Compound & Symmetry & System & Method & Remark & Result \\
\hline
tetragonal ZnCdMg$_2$S$_4$ & P4/mmm & - & r2SCAN+rVV10 & doubtful & D(E) averaged from about 0.2 eV below to about 0.2 eV above E$_F$ 0.019 states/eV per atom \\
orthorhombic VScSi$_2$ & Pmma & pressure: 7.5 GPa & DFT-r2SCAN & - & computed band-gap energy 0.00 eV \\
rhombohedral Nb$_5$C$_2$N$_3$ & R$\bar{3}$m & pressure: 4 GPa & DFT-PBEsol & - & computed band-gap energy 0.00 eV \\
cubic sodium bismuth titanate (NaBiTi$_2$O$_6$) & Fm$\bar{3}$m & - & DFT-PBEsol & - & volume 11.4 Å³/atom \\
monoclinic Mn$_6$Cs$_2$O$_{13}$ & C2/m & - & DFT-r2SCAN & - & largest local magnetic moment (spin contribution) 3.120 μ_B \\
TaNb2CN2 & Imm2 & +1.5% biaxial strain in the (001) plane & MACE-MPA-0 (machine-learned potential) & - & strain-induced change in total energy 6.190 meV per atom; average in-plane stress (tensile positive) 5.704 GPa \\
brucite-type H$_2$CoO$_2$ & - & - & HSEsol & - & magnetization M 0.60 Bohr magnetons per atom \\
TiRh & P4/mmm & -3% biaxial strain in the (110) plane, other dimensions held & DFT-PBE & - & D(E) averaged from about 0.2 eV below to about 0.2 eV above E$_F$ 1.204 states/eV per atom; Fermi-surface average of v$_F$ 3.694 10⁵ m/s; strain-induced change in total energy 40.14 meV per atom; average in-plane stress (tensile positive) -14.75 GPa \\